First-principles data

compound	symmetry	system	theory	remark	result
bare Al(111)	-	N atom (in C6H18HfN3; bonded to 2 C and Hf, and to Al of the surface) of the adsorbed product of the step Hf(NMe2)4 → Hf(NMe2)3* + NMe2*, coverage 0.91 per nm²	r2SCAN+rVV10	the product may have lower forms	minimum N–C bond length 1.47 Å; maximum N–C bond length 1.48 Å; nitrogen–hafnium bond length 2.23 Å; N–Al bond length to the surface 2.04 Å; vertical offset Δz from the highest non-H atom of the pre-adsorption surface 2.5 Å
reaction RuCp2(g) + SiCl4(g) + 7 H2(g) → RuSi(s) + 5 C2H4(g) + 4 HCl(g)	-	-	optB88-vdW//rev-vdW-DF2	this method missed its lab check, putting depositions too far uphill	reaction energy (electronic) 1.71 eV; ΔrG at 200 °C, pi = 1 bar for every gas 1.32 eV; ΔrG at 300 °C, pi = 1 bar for every gas 1.10 eV; ΔrG at 400 °C, pi = 1 bar for every gas 0.90 eV
a-In–Ga–Zn–O with cation ratio In:Ga:Zn = 2:3:1	-	In atom (bonded to 5 O; to 6 O without the defect; 2.53 Å from the defect) at an O vacancy (charge 0; the missing O was bonded to 2 In, 1 Ga and 1 Zn; nearest metals Ga at 1.6 Å, In at 1.7 Å, Zn at 2.1 Å, In at 2.5 Å and In at 3.5 Å)	DFT (r2SCAN)	not checked against measurements; a learned potential made the glass; with the core hole its sign may differ	initial-state In 1s core-level binding energy shift relative to the In average in the defect-free film 0.15 eV; defect-induced initial-state shift in the In 1s binding energy of the same atom 0.26 eV
the gas-phase dissociation BClI⁺ → BI⁺ + Cl	-	-	ωB97M-V//ωB97X-D3(BJ)	not checked against measurements	energy of dissociation at 0 K 6.02 eV
organosilicate glass (SiCOH) with one methyl group to three Si (modelled as Si30C10O55H30)	-	one HCl molecule, at one cell's lowest site, centred 2.72 Å from the nearest atom of the undisturbed glass, closest contact H to O 1.79 Å	r2SCAN+rVV10	not checked against measurements; the glass is a bond-switching model	insertion energy (from the gas phase, negative when bound) -0.44 eV; zero-point correction to the dissolution energy 0.05 eV
electron-induced ion-pair dissociation of gaseous NiCl₂(C₂H₄) into C₂H₄⁺ and NiCl₂⁻	-	-	CCSD(T)//ωB97X-D3(BJ)	not checked against measurements	0 K thermochemical threshold energy 8.07 eV
reaction EtCpH* → (EtCp)* + H* on Co/Si-terminated CoSi2(110)	-	EtCpH: 1-ethylcyclopentadiene	RPBE//rev-vdW-DF2	the reactant is unbound in this method, so this means little	activation energy from the adsorbed reactant 0.83 eV
amorphous Ga2O3	-	O atom (bonded to 3 Ga at 1.86 to 1.95 Å) (the highest in coupling of 3 such), defect-free, quenched sample 1	LAK on r2SCAN geometries	such values missed their lab check; a learned potential made the glass	¹⁷O QCC (C_Q) 5.91 MHz
gaseous MoOBr4	-	name: tetrabromooxomolybdenum	ωB97M-V//ωB97X-D3(BJ)	-	contribution of bromine 4p atomic orbitals to the molecular orbital that loses an electron on vertical ionization 100 %; RMS radius of the vertically ionized orbital 2.4 Å
clean W(110) surface	-	reaction ZrCp(NMe2)3 → C11H22N3Zr* + H* (by C-H scission; ZrCp(NMe2)3 = (cyclopentadienyl)tris(dimethylamido)zirconium) at a full inhibitor layer of aniline (bound by aniline → C6H6N* + ½ H2; 2.0 per nm²), lateral cell area 1.48 nm², under 10 Pa of gas	transition-state theory on rev-vdW-DF2//r2SCAN+rVV10	not checked against measurements; its electronic state is in doubt; with estimated vibrations	activation energy for reaction out of the adsorbed state from the Arrhenius equation at 250 °C 0.44 eV; log10 of the rate constant from the adsorbed state in s⁻¹ at 250 °C 3.7
Rh (metallic rhodium)	Fm-3m, #225	H atoms dispersed at random in the lattice interstices, c = 2.9/100 per lattice site	DFT-PBEsol	-	Fermi-level DOS per atom 1.2 states/(eV atom)
ZrO₂ (polar orthorhombic, No. 29) doped with Y and Nb on 6.25% and 6.25% of the cation sites respectively	-	on a (001) polar-phase template at 0% epitaxial strain, in its own energetically favored orientation, one Zr₂₈Y₂Nb₂O₆₄ quasirandom configuration	r2SCAN+rVV10	-	volume per cation site 34.04 Å³; average in-plane stress (positive = tensile, negative = compressive) 0.0 GPa
borophosphosilicate glass with three B and two P to 14 Si (modelled as Si28B6P4O75)	-	reaction Si-O + NH3 → Si-NH2 + H-O of one molecule with one Si-O bond, mean over 3 typical bonds	r2SCAN+rVV10	barely checked against measurements; the glass is a bond-switching model; probably about 0.2 eV too low, to judge by coupled cluster on molecules; at some sites a higher saddle may lie on the way; at some sites it includes the molecule's move from another atom, where it may react more easily	reaction barrier measured from the molecule's most stable state beside the bond 2.31 eV
short-circuited SrNbO₃/PbZr₀.₅Ti₀.₅O₃/SrNbO₃ (001) capacitor with a tetragonal P4mm film and SrO-terminated electrodes	-	17 cation planes thick, ending in (Zr,Ti)O2, ordered alloy, cubic perovskite SrNbO3 strained to fit the film, abrupt single-domain model	PBEsol with a finer k-mesh on r2SCAN+rVV10 geometries	the same calculation in HSE06 missed its lab check; sensitive to the k-mesh; carriers spilled into the film in r2SCAN+rVV10, so barriers and fields reflect a pinned band edge, not the interface	EC − EF at the interface that the polarisation points away from 0.47 eV; electron SBH at the interface on the head side of the polarization vector -0.39 eV; p-type Schottky barrier with polarisation pointing away from the interface 1.93 eV; Schottky barrier for holes ΦBp (P toward the contact) 2.79 eV
gaseous Ru(acac)2(CO)⁺	-	doublet, cation of: bis(acetylacetonato)(carbonyl)ruthenium	ωB97X-D3(BJ)	-	vibrational zero-point energy 6.460 eV
low-density amorphous structure of InGaZnO₄ at 5.53 grams per cubic centimetre	-	O vacancy (charge +1; the missing O was bonded to 1 In, 1 Ga and 1 Zn; nearest metals Ga at 1.7 Å, Zn at 1.9 Å, In at 2.3 Å, Ga at 2.8 Å and Ga at 3.3 Å)	HSE06 on r2SCAN geometries	not checked against measurements; a learned potential made the glass; this form is never the stable one in HSE06	second-moment width √M2 of the full In, Ga and H ESR hyperfine envelope 68.2 mT; standard deviation σ of the entire In, Ga and H hyperfine pattern in ESR after removing the nucleus with the largest contribution 18.5 mT; PR_spin (fraction of cell, ≈170 atoms) 0.042